Sc5HfN5 (space group C2/m)
functional: r²SCAN
resistivity times mean free path along worst axis: 22.4 ×10⁻¹⁶ Ω m²